First-principles data

Crystal	Space group	Case	Theory	Result
ZB indium(III) phosphide	-	defect pair of a Sn-on-In substitution and a P antisite on the In site, charge +1, Cs symmetry, local vibrational mode: the highest of 11	r2SCAN meta-GGA	fraction of the mode's kinetic energy localized on the defect's P atom 0.52; weight in the mode's kinetic energy distribution (KED) of a single P at 2.26 Å from the defect P, highest of 3 such atoms 0.26; proportion of the mode's vibrational kinetic energy localised on one P neighbour 2.26 Å from the P of the defect (2nd highest of 3 such neighbours) 0.14; 3rd largest fractional contribution to the kinetic energy of the mode among the 3 phosphorus atoms 2.26 Å from the defect's phosphorus atom 0.05; angle between ⟨110⟩ and the displacement of the defect P atom 16 °
HZO	Pc	defect pair of the O self-interstitial and a Si-on-Hf substitution, polar orthorhombic phase, Hf and Zr in alternate (001) planes, charge +2, at a 4-fold site of O, C1 symmetry, local vibrational mode: the 4th highest of 5, mainly a stretch of O-Si	r2SCAN meta-GGA	normalized kinetic energy distribution (KED) weight in the mode for a neighboring O atom 1.64 Å away from the defect's Si 0.55; fraction of the mode's kinetic energy localized on the defect's Si atom 0.33; normalized kinetic energy distribution (KED) weight in the mode for a neighboring O atom 1.65 Å away from the defect's Si 0.05
α-gallium(III) nitride	-	defect pair of a S-on-N substitution and a Mn-on-Ga substitution, charge +1, Cs symmetry, local vibrational mode: the highest of 3, in a phonon gap	r2SCAN meta-GGA	fraction of the mode's kinetic energy localized on the defect's S atom 0.75; fraction of the mode's kinetic energy on a Ga atom 2.24 Å from the defect's S atom (larger fraction of 2 such atoms) 0.11; lower of the kinetic energy distribution (KED) fractions for the 2 gallium atoms 2.24 Å from the defect's sulfur 0.10; tilt of the defect S atom's oscillation direction away from the c-axis 90 °